First-principles data

Compound; Case; Functional; Remark; Result
(10-10) surface of β-Si3N4 terminated by NH2 (4.5 nm⁻²) and NH (4.5 nm⁻²); "etch step (*N)2SiF2 + H2O(g) → (*N)SiF2(OH) + *NH (H2O breaking the Si-N back bond; once the site has reacted with 1 HF), cell area 1.32 nm²"; RPBE//r²SCAN+rVV10; "r2SCAN+rVV10 missed its lab check on barriers; a lower path may exist"; "Ea (from the adsorbed state) 1.99 eV; ΔETS vs. isolated reactants 1.70 eV; reverse barrier height 1.54 eV"
α-cristobalite SiO2(101) with 4.9 single silanols per nm²; reaction O-H* + SnMe(NMe2)3 → O-Sn(NMe2)3* + CH4 (first ligand exchange), 1.63 nm² cell; HSE06-D3(BJ)//r²SCAN+rVV10 with a ωB97M-V cluster correction; "r2SCAN+rVV10 missed its lab check on barriers; a barrierless path may exist"; "activation energy Ea measured from the adsorbed state 1.61 eV; ΔETS (vs. separated reactants) 0.27 eV; reverse activation energy relative to the adsorbed products 2.13 eV"
(2×1)-reconstructed Si(100) carrying one H on every dimer atom; etch step I(g) → I (on its neighbour Si and a further Si), with the surface's Si-Si parted (the first reaction of I• near the Si-Si back bond of (*Si)2(*SiH)SiI), 1.18 nm² supercell; r²SCAN+rVV10; "this method missed its lab check on barriers; a barrierless path may exist; a lower path may exist; another bond may react more easily; semilocal DFT tends to lower or remove radicals' barriers; the gas has taken charge in one state, which semilocal DFT tends to put too low; the saddle may be that of another motion"; Ea from the adsorbed state 0.31 eV
Ge(111), with one H on each top Ge atom; "etch step (*Ge)2GeF2 + HF(g) + HF(g) → (*Ge)GeF3 + *GeH + HF(g) (HF breaking the Ge-Ge back bond, with a second HF as the proton's relay; once the site has reacted with 1 HF), 1.25 nm² cell"; HSE06-D3(BJ)//r²SCAN+rVV10 with a ωB97M-V cluster correction; "r2SCAN+rVV10 missed its lab check on barriers; a lower path may exist"; "Ea (from the adsorbed state) 2.83 eV; ΔETS vs. isolated reactants 1.97 eV; reverse activation energy relative to the adsorbed products 2.37 eV"
fluorine-terminated m-HfO2(-111) with a F surface density of 18.3 nm⁻²; ligand transfer F* + Htfac → tfac* + HF (tfac = trifluoroacetylacetonate), which hands tfac to a top Hf atom (originally bonded to 5 F and 3 O), 1.31 nm² supercell; r²SCAN+rVV10; "this method missed its lab check on barriers; the barrier may be largely the molecule's release from another site; the starting site has a lower form; the surface is metastable, as it has a lower form"; "Ea from the adsorbed state 1.64 eV; ΔETS (relative to the separated reactants) 0.53 eV; reverse activation energy from the adsorbed products 0.06 eV"